With PBEsol, we obtain for Cd$_2$BeS$_2$Te (space group I-4m2) a lowest q = 0 optical phonon frequency ν$_{opt}$ (minus sign if imaginary) of 33.20 cm^-1.